A P-on-Hf substitution in monoclinic HfO2 (P2_1/c, no. 14) (net spin 0 μB at charge +1 and 1 μB at charge 0, in a metastable form at charge +1) was studied in HISS (remark: one charge is never the lowest (negative U); the carrier changes its orbital on the way; one vibration describes it poorly; from an extrapolated curve; such barriers missed their lab check, and real ones can be far lower), where its ΔEb for e⁻ capture (Marcus), initial charge state +1 equals 0.05 eV.